When Si: the Si(001) surface with 2 B, 1 P and 2 H added, and 2 Si removed, structure ce6961 is calculated with PBEsol, the ΔE vs. initial structure is -3.40 eV.